Computed values

HSE06-D3//r2SCAN+rVV10 predicts that O$_3$/a-SiO$_2$ with 4.1 surface Si-CH$_3$ groups per nm² (coverage 0.69 per nm², intact) (remark: not checked against measurements; one small patch, and a learned potential made the glass; at best metastable, as a reacted form is lower in r2SCAN+rVV10) has an adsorption energy, defined as E(adsorbate/surface) − E(surface) − E(free adsorbate) of -0.25 eV.